DFT results

With DFT (PBEsol), we obtain for the neutral point defect Va_Sn (site 5 of 5) in rhombohedral Sn5Si2Ge7 (R3m) (42-atom cell) (remark: doubtful: a label or description may not fit the structure that was computed) an average DOS within approximately ±0.4 eV of the Fermi level of 0.207 states/eV per atom.

Calculations on a substitutional vanadium impurity at the Nb site in trigonal NbGe2 (niobium digermanide) (P3212) (1 in 9) with vdW-DF3-opt1 yield an average DOS within approximately ±0.4 eV of the Fermi level of 0.379 states/eV per atom.

With r2SCAN meta-GGA, we obtain for the point defect Bi_Ti (site 5 of 6) in Magnéli phase Ti6O11 (P-1) (1 in 12) an average DOS within approximately ±0.4 eV of the Fermi level of 0.363 states/eV per atom, a spin polarization near E_F of 48.16 %, a net spin magnetization integrated over the cell of 2.997 μB and a largest atomic spin magnetic moment of 0.483 μB.

With HSE06 hybrid DFT, we obtain for the point defect P_N (next to 3 Ti and 3 Zr) in rhombohedral V2TiZrN4 (R-3m) (12.5% P) an average DOS within approximately ±0.4 eV of the Fermi level of 0.353 states/eV per atom.

Calculations on monoclinic Ti2CPb (C2/m) with BEEF-vdW yield an average DOS within approximately ±0.4 eV of the Fermi level of 0.652 states/eV per atom.

Calculations on 1T-titanium diselenide with vdW-DF-C09 yield an average DOS within approximately ±0.4 eV of the Fermi level of 0.339 states/eV per atom.

Calculations on Sn substituting for As in Pt5NiAs (Pmmm) (1 in 4) with HSE06 hybrid DFT yield an average DOS within approximately ±0.4 eV of the Fermi level of 0.368 states/eV per atom, a net spin magnetization integrated over the cell of 0.000 μB and a largest atomic spin magnetic moment of 1.602 μB.

Calculations on the point defect Si_Mo in monoclinic MoAs2 (molybdenum diarsenide) (C2/m) (1 in 12) with HSE06 hybrid DFT yield an average DOS within approximately ±0.4 eV of the Fermi level of 0.258 states/eV per atom.

With r2SCAN meta-GGA, we obtain for the point defect Au_Pd in orthorhombic Ni4PdCo3 (Pmm2) (1 in 4) an average DOS within approximately ±0.4 eV of the Fermi level of 0.995 states/eV per atom, a spin polarization near E_F of -72.72 %, a net spin magnetization integrated over the cell of 35.23 μB and a largest atomic spin magnetic moment of 2.035 μB.

With HSE12, we obtain for tetragonal RuWTaTi (P4mm) an average DOS within approximately ±0.4 eV of the Fermi level of 0.404 states/eV per atom.

Calculations on Fe substituting for Ru (site 1 of 2) in TiTaRu2 (Cmmm) (1 in 12) with HSE06 hybrid DFT yield an average DOS within approximately ±0.4 eV of the Fermi level of 0.397 states/eV per atom, a spin polarization near E_F of 2.88 %, a net spin magnetization integrated over the cell of 2.275 μB and a largest atomic spin magnetic moment of 2.615 μB.

Calculations on the point defect Li_Zn in cubic Sn2Zn (Fm-3m) (1 in 8) with DFT (PBEsol) (remark: doubtful) yield an average DOS within approximately ±0.4 eV of the Fermi level of 0.329 states/eV per atom.

With MS-B86bl, we obtain for the neutral point defect Pt_V in a sheet of V2PtTe6 (27-atom cell) an average DOS within approximately ±0.4 eV of the Fermi level of 0.332 states/eV per atom, a spin polarization near E_F of 32.02 % and a largest atomic spin magnetic moment of 1.749 μB.

Calculations on tetragonal FeCrRe8Si6 (I-42m) with DFT-LDA yield an average DOS within approximately ±0.4 eV of the Fermi level of 0.773 states/eV per atom, a spin polarization near E_F of 4.41 % and a largest atomic spin magnetic moment of 1.172 μB.

With r2SCAN meta-GGA, we obtain for a neutral Ag-on-Pd antisite in Pd2AgZn (P4/mmm) (32-atom cell) an average DOS within approximately ±0.4 eV of the Fermi level of 0.237 states/eV per atom.

With HSE06 hybrid DFT, we obtain for the neutral point defect Va_Pd (site 4 of 4) in tetragonal Pd9ZrSb2 (P4/mmm) (24-atom cell) an average DOS within approximately ±0.4 eV of the Fermi level of 0.379 states/eV per atom.

With vdW-DF-C09, we obtain for VIr6Rh (P4/mmm) an average DOS within approximately ±0.4 eV of the Fermi level of 0.940 states/eV per atom.

With HISS, we obtain for the neutral point defect Va_La in tetragonal InPd2La2 (P4/mbm) (30-atom cell) an average DOS within approximately ±0.4 eV of the Fermi level of 0.512 states/eV per atom.

Calculations on Ag substituting for Pt (next to 1 Al, 7 Pt and 4 Zn) in Pt5Zn2Al (Pbam) (1 in 20) with r2SCAN meta-GGA yield an average DOS within approximately ±0.4 eV of the Fermi level of 0.307 states/eV per atom.

Calculations on monoclinic Ga3Al2Zn2Ba (Cm) with HSEsol yield an average DOS within approximately ±0.4 eV of the Fermi level of 0.221 states/eV per atom.

Calculations on tetragonal Rh7ScCa2P3 (I-4m2) with TASK yield an average DOS within approximately ±0.4 eV of the Fermi level of 0.512 states/eV per atom.

Calculations on trigonal AlIn3N3P (P3m1) with HSE06 hybrid DFT yield an average DOS within approximately ±0.4 eV of the Fermi level of 0.059 states/eV per atom.

Calculations on the point defect Se_Te (site 1 of 2) in cubic Pd13Te3 (Fd-3m) (1 in 6) with DFT (PBEsol) yield an average DOS within approximately ±0.4 eV of the Fermi level of 0.630 states/eV per atom.

Calculations on the neutral point defect Va_Al (site 3 of 3) in tetragonal Al6Ni5Pt (P4/mmm) (48-atom cell) with r2SCAN meta-GGA yield an average DOS within approximately ±0.4 eV of the Fermi level of 0.434 states/eV per atom.